Task: estimate the DFT-LDA result for an isolated sheet of ordered Sb2Se1.5Te1.5 (space group Cm) (thickness of 2 layers) (remark: doubtful).
Answer: CBM depth below vacuum 4.95 eV

Task: estimate the rev-vdW-DF2 result for a neutral Mo vacancy (next to 6 Se) in W2Mo2SSe7 (space group P3m1) (36-atom cell, from the pure elements).
Answer: E_f 5.18 eV

Q: What does hybrid DFT (HSE06) give for YPd3Au4 (space group Immm)?
A: The computed electronic band gap is 0.00 eV.

Task: estimate the rMS-RPBEl result for the (110) facet of Nb8In (space group I4/mmm) (20.8 Å thin film) (remark: doubtful: it includes the strain energy of another functional's geometry).
Answer: γ_surf 2.54 J/m2

Task: estimate the LAK result for a substitutional Te impurity at the Se site (site 1 of 4) in 4H-NbSe2 (space group P-6m2) (4.17% Te doping).
Answer: average DOS within approximately ±0.4 eV of the Fermi level 0.716 states/eV per atom

Q: What does DFT (r2SCAN) give for La3NiAl5 (space group P-62m)?
A: The average DOS within approximately ±0.4 eV of the Fermi level is 0.614 states/eV per atom.

Task: estimate the DFT (r2SCAN) result for ordered Ge0.25Si0.75 (space group Pmmn).
Answer: computed largest energy gap near the Fermi level 0.743 eV and computed highest occupied to lowest unoccupied eigenvalue gap 0.743 eV

Q: What does DFT (PBEsol) give for MgPtCuIn (space group F-43m)?
A: The lowest q = 0 optical phonon frequency ν_opt (minus sign if imaginary) is 87.70 1/cm.

Task: estimate the HSE03 result for the (110) surface of CaZrIr2 (space group P4/mmm) (6.8 Å film).
Answer: computed electronic band gap 0.00 eV

Task: estimate the hybrid DFT (HSE06) result for the (110) facet of Sn (space group Pa-3) (4.2 Å thin film).
Answer: average DOS within approximately ±0.2 eV of the Fermi level 0.520 states/eV per atom

Q: What does r²SCAN+rVV10 give for the (100) facet of NbNiSi (space group P4/nmm) (5.3 Å thin film)?
A: The workfunction is 4.44 eV.

Task: estimate the HSE06+SOC result for Mn substituting for Li (11-fold site) in Li4CaSb2 (space group R-3m) (1 in 28).
Answer: largest on-site spin moment 4.304 μ_B and maximum absolute local orbital moment 0.021 μ_B

Task: estimate the v2-sregTM result for a substitutional Bi impurity at the Al site (next to 6 Al and 8 Ru) in Ru2Al3 (space group I4/mmm) (1 out of 15).
Answer: average DOS within approximately ±0.4 eV of the Fermi level 0.240 states/eV per atom

Q: What does DFT (r2SCAN) give for the (11-20) facet of NiBiTe (space group P3m1) (16.0 Å thin film)?
A: The workfunction is 4.64 eV.

Task: estimate the MACE-MPA-0 (machine-learned potential) result for TaNbRu3 (space group Cmcm).
Answer: formation energy per atom -0.18 eV atom⁻¹

Q: What does hybrid DFT (HSE06) give for a neutral vacancy on the Al sublattice in Hf2TaAlC3 (space group R3m) (supercell size: 28 atoms)?
A: The average DOS within approximately ±0.4 eV of the Fermi level is 0.252 states/eV per atom.